Computed values

Q: What does r²SCAN give for AgZn2Ga (R3m)?
A: The volume is 15.8 Å³/atom.

Q: What does r²SCAN give for IrP4 (P21/c)?
A: The permittivity at 633 nm (ε1) is 9.3 and the permittivity at 633 nm (ε2) is 8.8.

Task: estimate the r²SCAN result for Ag3F4 (I-42d).
Answer: effective density of valence states at 300 K 9.4e+19 per cm³, distance to the next valence band of its spin 0.14 eV and distance to the valence top of the other spin 0.22 eV

Task: estimate the r²SCAN result for Ti5Ge2Sb (I4/mcm).
Answer: resistivity times mean free path along worst axis 19.6 ×10⁻¹⁶ Ω m²

Task: estimate the HSE06 result for BaMgCdBi2 (P3m1).
Answer: computed least direct gap 0.25 eV and computed band gap with spin-orbit coupling 0.00 eV

Q: What does r²SCAN+U give for Sr2CrUO6 (P21/c)?
A: The largest spin moment within a sphere is 2.44 μB, the mean spin splitting in the top 1 eV of filled states is 0.004 eV and the mean spin splitting in the bottom 1 eV of empty states is 0.010 eV.

Task: estimate the r²SCAN result for Ta4VS8 (P63/mmc).
Answer: log moment slope with log volume 1.36 and hydrostatic bulk modulus 86.3 GPa

Task: estimate the r²SCAN+rVV10 result for SnTe2 (P-3m1).
Answer: interband ε2 (0.5 eV) 1.8, interband ε2 (0.75 eV) 10, interband ε2 (1 eV) 17, interband ε2 (1.25 eV) 17, interband ε2 (1.5 eV) 24 and interband ε2 (2 eV) 11

Task: estimate the r²SCAN+rVV10 result for RbNaPaBr6 (P-31c).
Answer: field gradient's asymmetry (Br) 0.42, quadrupole coupling size (Br) 55.8 MHz and highest NQR line (Br) 28.7 MHz

Task: estimate the r²SCAN result for W5Mo6Cr (Immm).
Answer: field gradient Vzz (Cr) -0.14 ×10²¹ V/m², field gradient's asymmetry (Cr) 0.12, quadrupole coupling size (Cr) 0.495 MHz and highest NQR line (Cr) 0.248 MHz

Task: estimate the r²SCAN result for InGaSn4 (Immm) (remark: elastically unstable).
Answer: elastic constant (C11) 64.3 GPa, elastic constant (C12) 21.5 GPa, elastic constant (C13) 53.0 GPa, elastic constant (C22) 96.1 GPa, elastic constant (C23) 32.9 GPa and elastic constant (C33) 65.1 GPa

Task: estimate the r²SCAN result for Fe4Ir2GaSi (P-4m2).
Answer: nearest neighbours (Fe–Ir) 2.50 Å, nearest neighbours (Ir–Si) 2.50 Å, nearest neighbours (Fe–Fe) 2.52 Å and nearest neighbours (Fe–Ga) 2.55 Å